Simulation summary

dimerized Ge(100)-(2×1) with one terminal Ge-H bond per dimer atom, etch step (*Ge)2(*GeH)Ge• + C2F6(g) → (*Ge)2(*GeH)GeF + CF3(CF2)(g) (the dangling bond taking F from C2F6), 1.28 nm² cell by HSE06-D3(BJ)//r2SCAN+rVV10 (remark: its k-points omit Γ, so the gap may be too wide) -> theoretical electronic band gap of the thin slab prior to the step, with surface states included 1.09 eV, slab valence band maximum (VBM) including surface states, relative to vacuum, before reaction -5.11 eV, position of the slab's lowest empty level prior to reaction, with the vacuum level set to zero -4.02 eV, theoretical thin-slab band gap including surface states at the transition state 1.05 eV, theoretical HOMO–LUMO gap of the thin slab after the step (including surface states, any gaseous product removed) 1.75 eV, slab HOMO energy vs. vacuum after reaction, with any gas-phase product removed -5.42 eV
(101) surface of α-cristobalite SiO2 with 4.9 Q³ silanols per nm², reaction O-SiH2(NHtBu)* + HCOOH → O-SiH2(O2CH)* + tBuNH2 (co-reactant's ligand exchange; following O-H* + SiH2(NHtBu)2 → O-SiH2(NHtBu)* + tBuNH2; the grafted Si is bonded to one O of the surface), 1.63 nm² cell by HSE06-D3(BJ)//r2SCAN+rVV10 -> theoretical thin-slab band gap with surface states for the starting surface 6.12 eV, highest occupied orbital energy E_HOMO of the unreacted slab (vacuum level at zero) -7.12 eV, slab ε_LUMO referenced to the vacuum level (before reaction) -1.00 eV, theoretical HOMO–LUMO gap of the thin slab after reaction (including surface states, any gaseous by-product removed) 7.28 eV, slab HOMO energy vs. vacuum after reaction (any gas-phase product removed) -8.49 eV, vacuum-referenced LUMO level of the slab after the step and desorption of any gaseous product -1.21 eV
Si(001) 2x1 (rest of the surface covered with Cl), reaction GeH3SiH3(g) → GeH2SiH3* + H* (dissociative adsorption) at the two atoms of one dimer (bare Si and bare Si), 2.36 nm² cell by HSE06-D3(BJ)//r2SCAN+rVV10 (remark: its k-points omit Γ, so the gap may be too wide) -> theoretical thin-slab band gap with surface states for the starting surface 1.56 eV, highest occupied orbital energy E_HOMO of the unreacted slab (vacuum level at zero) -6.32 eV, slab ε_LUMO referenced to the vacuum level (before reaction) -4.76 eV, theoretical band gap of the thin slab at the transition state (surface states included) 1.72 eV, theoretical thin-slab band gap including surface states with the products adsorbed 2.29 eV